First-principles data

formula; space group; case; functional; remark; result
an adatom of Ni on free-standing monolayer GaTe; -; -; dielectric-dependent range-separated hybrid r2SCAN; a further charge may be stable; "stable defect charge q (E_F = midgap) 0.00 e; highest accessible stable charge state q 1 e; lowest thermodynamically stable charge state -1 e"
silicon; -; Au-Li pair (Au(Si)–Li(i)), most stable configuration of each charge state; r2SCAN; the spin is unsure; "algebraically smallest eigenvalue of P_ij, the elastic dipole tensor, in the 0 charge state (positive if the crystal expands) 2.7 eV; middle principal value of the elastic dipole tensor P_ij at q = 0 (positive = expands the crystal) 2.7 eV; P_1 in the 0 charge state (elastic dipole principal values ordered P_1 ≥ P_2 ≥ P_3, positive for dilatation of the crystal) 10.8 eV"
amorphous oxide with a metal composition of In:Ga:Zn = 3:2:1; -; "Zn atom (bonded to 4 O; 3.20 Å from the defect) at interstitial H (charge -1; as H on metal; nearest metals In at 1.8 Å, In at 1.9 Å, In at 2.7 Å, In at 3.0 Å and Zn at 3.2 Å)"; HSE06 on r2SCAN geometries; "such values missed their lab check; a learned potential made the glass; usually not the lowest form at this charge; the sign means little, as η is near 1"; nuclear quadrupole coupling constant C_Q of ⁶⁷Zn -13.3 MHz
gallium arsenide; -; Mg-H pair (Mg(Ga)–H(i)), most stable configuration of each charge state; r2SCAN; -; "algebraically smallest eigenvalue of P_ij, the elastic dipole tensor, in the 0 charge state (positive if the crystal expands) 5.5 eV; middle principal value of the elastic dipole tensor P_ij at q = 0 (positive = expands the crystal) 8.1 eV; P_1 in the 0 charge state (elastic dipole principal values ordered P_1 ≥ P_2 ≥ P_3, positive for dilatation of the crystal) 8.2 eV"
a shorted capacitor of wurtzite Al0.67Sc0.33N (0001) between Mo(110) electrodes; -; 8 cation planes thick, ordered alloy with zigzag chains of the rarer cation, bcc Mo strained to fit the film, single domain, with Ga in place of all the outermost cations at its top interface, polarized toward the top interface; RPBE on r2SCAN+rVV10 geometries; the same calculation in HSE06 missed its lab check; "n-type SBH (polarization away from the interface) 0.81 eV; electron Schottky barrier height with polarization pointing toward the interface 1.81 eV; depth of the valence-band maximum below the electrode Fermi level (P away from the interface) 2.19 eV; hole barrier Φ_h at the interface with positive bound polarization charge 1.18 eV"
amorphous InGaZnO4 of low density (5.53 g/cm³); -; "O atom (bonded to 2 In and 1 Ga; 3.53 Å from the defect) at an O vacancy holding one H (charge -1; as H on metal; the missing O was bonded to 3 In and 1 Zn; nearest metals Zn at 2.1 Å, In at 2.3 Å, In at 2.5 Å, In at 2.5 Å and In at 2.8 Å)"; LAK on r2SCAN geometries; "such values missed their lab check; a learned potential made the glass; it may ionize in a larger cell; metals trap two of the electrons, and in HSE06 such forms are almost never as stable as charge +1"; electric quadrupole coupling constant C_Q of the O-17 nucleus 4.44 MHz
HfO2; Pca21; Si on Hf's site next to Zr on Hf's site, charge -1, spin 1/2, about C1 symmetry, nucleus: O with 1 Si at 1.71 Å and 2 Hf at 2.11 to 2.23 Å, 1.71 Å from the atom with the most spin; HSE06; the electron may be partly the host's own; PAW-sphere p spin population of the atom 0.033 electrons
hydroxylated anatase-phase TiO2(001) at a terminal OH density of 4.7 nm⁻²; -; etch step *Ti + *OH + HCl(g) → *Ti-Cl + H2O(g) (HCl turning OH into H2O), simulation cell with a 1.28 nm² cross-section parallel to the surface; r2SCAN+rVV10; -; "ZPE correction to the activation energy from the adsorbed state 0.04 eV; change in zero-point energy from the separated reactants to the transition state 0.09 eV; change in zero-point energy on adsorption, before reaction 0.05 eV; zero-point energy correction to the reaction energy, from separated reactants to separated products 0.05 eV"
gaseous RhH(SiHCl2)(hfac)(CO)2; -; hfac: hexafluoroacetylacetonate; ωB97X-D3(BJ); -; electric dipole moment 0.51 D
the reaction SiCl3CH3* → CH3* + SiCl3* on Si/Ti-terminated C54-TiSi2(131) (axes a < b < c); -; -; harmonic transition-state theory on RPBE//rev-vdW-DF2; "the path may rise further; only an estimate, as no saddle converged; further bonds break past the saddle"; "log10(k_1/s⁻¹), forward step, T = 200 °C 2.1; log10(k_1/s⁻¹), forward step, T = 300 °C 3.7; log10(k_1/s⁻¹), forward step, T = 400 °C 4.9; log10 of the reverse rate constant in s⁻¹ at 300 °C, per site at unit coverages -1.4; base-10 logarithm of the reactive sticking coefficient at 300 °C -13.2"
bond scission in Al(CH3)2Cl* to give Al(CH3)Cl* and CH3* on Al-terminated RuAl(100) with a pre-existing F adlayer of 13.0 atoms per nm²; -; 1.07 nm² of surface per periodic cell; RPBE//rev-vdW-DF2; "the barrier may be too high, as the path starts above the reactants' lowest state; the surface itself rearranges; the layer rearranges into a higher form than its reference, and a lower one may exist; any barrier to entering the layer is left out"; apparent activation barrier, referenced to the gas-phase reactant 0.56 eV
reaction Hf(MeCp)(NH)* → Hf(MeCp)N* + H* on Hf/N-terminated HfN(100); -; -; optB88-vdW//rev-vdW-DF2; "the same calculation in rev-vdW-DF2 missed its lab check; the barrier may be too low, as DFT didn't follow the whole path"; barrier height from the adsorbed reactant to the transition state 1.03 eV